DFT results

trigonal ZnGa$_2$GeO$_6$ (P-3m1, No. 164), O-site N (NO) (next to 3 Ga), substituted fraction x = 1/24 / r2SCAN+rVV10 / net spin moment of the cell: 1 μB / largest spin moment on one atom: 0.185 μB
BeAg2SnS4 (I-42m), Si(Sn) defect, 1 out of 4 / r2SCAN+D3(BJ)+SOC (remark: doubtful: it includes the strain energy of another functional's geometry) / substitution energy: -0.62 eV
monoclinic LaCoN$_3$ (C2/m, No. 12) / r2SCAN+rVV10 / volume: 15.5 Å³ per atom
SrBiO$_3$, (11-20)-oriented slab, thickness ≈ 12 Å, indices referred to the ordered cell, S substituted for the outermost O / hybrid DFT (HSE06) / electron affinity: 4.98 eV